| Compound | Space group | Method | Remark | Result |
|---|---|---|---|---|
| F-43m InSb(110) on F-43m CdS(110) | - | r2SCAN+rVV10 | - | work of separation 0.446 J/m²; shortest distance across 2.53 Å; interface dipole -0.448 eV |
| Pt3Si/SiGe (110) | - | r2SCAN with HSE06 band edges | - | electron barrier 0.818 eV; hole barrier 0.217 eV |
| CsCl-type HoHg (111)/tetragonal NaMgAs (001) junction | - | r2SCAN+rVV10 | - | shortest distance across 3.00 Å; interface dipole 1.36 eV |
| Er/AlAs (110) | - | r2SCAN with HSE06 band edges | this method failed a lab check: a barrier's change between two contacts on one III–V crystal; this method failed a lab check: a barrier's change between two nitrides or other such compounds on Si or Ge; 4f levels left out | electron barrier 0.427 eV; hole barrier 1.57 eV |
| rhombohedral KPrS2 (10-14)/cubic Ge (110) junction | - | r2SCAN+rVV10 | - | work of separation 0.601 J/m²; shortest distance across 2.44 Å; interface dipole -1.73 eV |
| ZrSi2/CdSe (10-10) | - | r2SCAN with HSE06 band edges | this method failed a lab check: a barrier's change between two contacts on one III–V crystal; this method failed a lab check: a barrier's change between two nitrides or other such compounds on Si or Ge | electron barrier -0.236 eV; hole barrier 1.65 eV |
| Zr3NbC4 | No. 221 | r2SCAN meta-GGA | - | formation energy -0.91 eV/atom |
| cubic Ge (100)/hexagonal LiO (10-12) junction, lattice match 2 | - | r2SCAN+rVV10 | - | work of separation 2.47 J/m²; shortest distance across 1.72 Å; interface dipole -0.335 eV |
| P-3m1 Co2AlSi2(11-20) on Pnma Ca3AsN(100) | - | r2SCAN+rVV10 | this method failed a lab check: work of separation | work of separation 1.39 J/m² |
| P63/mmc Be(0001) on I4/mmm NbGa3(001) | - | r2SCAN+rVV10 | - | work of separation 2.91 J/m²; shortest distance across 2.31 Å; contact potential 0.986 eV |
| P4mm BaTiO3(110) on P21/c PrCuS2(110) | - | r2SCAN+rVV10 with HSE06 band edges | 4f levels left out | valence offset (film less substrate) -2.97 eV; conduction offset (film less substrate) -1.74 eV |
| cubic Sc2O3 (100)/tetragonal AgTaF6 (001) junction | - | r2SCAN+rVV10 | - | work of separation 1.75 J/m²; shortest distance across 1.87 Å; interface dipole -1.17 eV |
| hexagonal Sc2O2S (0001)/cubic RbCl (100) junction | - | r2SCAN+rVV10 | - | work of separation 0.273 J/m²; shortest distance across 2.80 Å; interface dipole 0.677 eV |
| monolayer PtTe2 on Au(110) | - | r2SCAN+rVV10 | - | unrelaxed work of separation 1.11 J/m²; spacing 2.46 Å; work function of the contact 5.03 eV; change of vacuum level on adding the sheet -0.480 eV |
| C40 TaGe2 (10-10)/B2 HoRh (110) junction | - | r2SCAN+rVV10 | - | work of separation 3.28 J/m²; shortest distance across 2.43 Å; contact potential 0.240 eV |
| ZrS2/PdSe2 heterobilayer | - | HSE06 with r2SCAN's spin-orbit shift | - | theoretical lower sheet's gap 2.25 eV; theoretical upper sheet's gap 1.98 eV |